compound & space group & system & theory & result \\
\hline
Cs2La2Ti3O10 & I4/mmm & - & r²SCAN & density 5.67 g cm⁻³; cohesion energy 6.32 eV/atom \\
NO$_{3}$PSi & #146 & - & DD-r²SCANH & DD-r2SCANH minimum direct gap minus fundamental gap 0.03 eV \\
As$_{4}$Co$_{4}$CsNa & #107 & - & r²SCAN & E$_{form}$ -0.31 eV/atom \\
K2HfS3 & C2/m & - & r²SCAN & magnetic moment per atom 0.00 μ_B/atom \\
FOV & #33 & - & r²SCANh & highest magnetic moment on any atom 1.51 μB; μ_0M_s 0.73 T; magnetic energy difference ΔE = E$_{other}$ − E$_{FM}$ (lowest-energy other order) 11 meV per magnetic atom \\
AsCo$_{4}$GaMn$_{2}$ & #123 & transition: Curie & PBE force theorem, mean field & Curie temperature T$_{C}$ in the mean-field approximation (force theorem) 1146 K \\
As$_{2}$CdZr & #115 & - & r²SCAN & magnetic moment per atom 0.00 μ_B/atom \\
Li$_{10}$Mn$_{2}$O$_{7}$ & #119 & - & r²SCAN & density 2.83 g cm⁻³; energy above the convex hull of competing phases 17 meV atom⁻¹; cohesion energy 4.18 eV/atom \\